orthorhombic nitrosonium tetrafluoroborate ((NO)(BF4)) (Pnma, #62) was studied in r²SCAN+rVV10, where its ρ_calc equals 2.39 g/cm3, its E_hull (compound itself excluded from the hull) equals -67 meV atom⁻¹ and its cohesive energy equals 4.56 eV per atom. In the lab, it shows a density of 2.185 g/cm³ (orthorhombic).

a cubic Y3Al3Cr2O12(110) slab (Ia-3d, #230) was studied in r2SCAN meta-GGA, where its ionisation energy equals 4.75 eV.

Within HSE06 hybrid DFT, cubic PtZnP6 (Pn-3, #201) is found to have a theoretical bandgap energy of 0.00 eV.

Within Boltzmann equation in r²SCAN, triclinic ordered K0.5Na0.5Sn0.5Si1.5As3 (P-1, #2) is found to have a relative coherence contribution to the lattice thermal conductivity at 300 K (r2SCAN) of 35 % and a mean fractional phonon linewidth ⟨Γ/ω⟩ at T = 300 K from r²SCAN of 3.9 %.

Within the free ion's multiplets, trigonal praseodymium oxysulfide (Pr2O2S) (P-3m1, #164) is found to have a 300 K effective moment of the f-block ion in the free-ion limit of 3.6 Bohr magnetons.

Within r2SCAN meta-GGA, ScIr3H (Pm-3m) is found to have a net magnetic moment μ of 0.00 μB/atom.

Within HSE06, on the structure from r²SCAN+U, of the electrons alone, at long wavelengths, rhombohedral TiVO3 (R3c, #161) is found to have a HSE06 refractive index of 3.076 and a birefringence at the HSE06 level of 0.063.

trigonal ScHfTiN3 (P3m1, #156) was studied in r2SCAN meta-GGA, where its heat of formation equals -2.02 eV per atom.

Sn11As4 (F-43m) (temperature: 300) was studied in Boltzmann equation in r²SCAN+rVV10, where its mean relative phonon linewidth at 300 K (BTE, r2SCAN) equals 0.76 % and its coherence fraction κ_C/(κ_P + κ_C) at 300 K from r2SCAN BTE calculations equals 1.51 %.

RbBaP (Pbcn) was studied in DD-r²SCANH with spin-orbit coupling, where its theoretical bandgap energy equals 2.53 eV.

Within r2SCAN meta-GGA, pyrochlore bismuth platinate is found to have a net magnetic moment μ of 0.00 μB/atom.

orthorhombic CuAl3Sb2Te2 (Pmc21, #26) was studied in r2SCAN meta-GGA, where its modulus of rigidity equals 29 GPa and its Young modulus equals 74 GPa.

NaSbSeS (Cc) was studied in the Wannier-Mott model (on r²SCAN's masses and permittivity) (remark: by the Wannier-Mott model), where its theoretical electron–hole binding energy counted in the optical gap E_opt equals 0.07 eV.

rhombohedral Pb2S3 (R-3m, #166) was studied in vdW-DF-cx, where its net magnetic moment μ equals 0.00 μB/atom.

Within r2SCAN meta-GGA, a trigonal LiCo2Ga3(0001) slab (P-3m1, #164) is found to have a surface formation energy of 0.99 J/m^2.

tetragonal KTh2Si6N11 (P4bm, #100) was studied in r2SCAN meta-GGA, where its heat of formation equals -1.36 eV per atom.

Within phonons alone in r²SCAN, at 300 K, In7GeO12 (R-3) is found to have a r2SCAN electron mean free path at 300 K of 45.5 nm.

tetragonal CuAuGaAlTe4 (I-4, #82) was studied in r2SCAN meta-GGA, where its ρ_calc equals 6.28 g/cm3, its E_hull (compound itself excluded from the hull) equals 36 meV atom⁻¹ and its cohesive energy equals 3.18 eV per atom.

Within r²SCAN+U, CoO2 (Pnnm) is found to have a net magnetic moment μ of 0.33 μB/atom.

trigonal Cs2Au5In8 (P-3m1, #164) (spin-orbit: if heavy) was studied in the bands' velocities (r²SCAN, with PBEsol's spin-orbit correction), where its r²SCAN intraband plasma frequency with spin-orbit coupling correction, if any equals 3.51 eV.

La2AcTa3O12 (Cmc21) was studied in r2SCAN meta-GGA, where its bulk modulus B equals 141 GPa.

triclinic Fe2CoP6 (P-1, #2) was studied in HSE06 hybrid DFT, where its theoretical minimum vertical gap between the valence and conduction bands equals 1.53 eV.

cubic magnesium oxide (MgO) (Fm-3m, #225) (temperature: 300) was studied in Boltzmann equation in PET-OMat, on a structure that the potential relaxed and DFT didn't, where its directionally averaged lattice contribution to the thermal conductivity at 300 K (MLFF + BTE) equals 44.60 W/(m K), its maximum directional lattice thermal conductivity κ_lat at T = 300 K (BTE with MLIP force constants) equals 44.60 W/(m K), its LTC in the most thermally resistive direction at 300 K from the phonon Boltzmann equation with MLIP force constants equals 44.60 W/(m K), its lattice thermal conductivity anisotropy ratio κ_max/κ_min at 300 K (BTE, machine-learned potential) equals 1.00, its mean phonon thermal conductivity κ_ph at 300 K for isotopically pure material (Boltzmann transport, machine-learned force field) equals 49.27 W/(m K) and its MLIP-BTE average phonon linewidth normalized by frequency at 300 K equals 0.90 %. Experiment gives MgO (Fm-3m) a thermal conductivity of 36 W/(m K) (cubic).

Within r²SCAN+rVV10, orthorhombic Cu2TiTe3 (Imm2, #44) is found to have a modulus of rigidity of 19 GPa and a Young modulus of 47 GPa.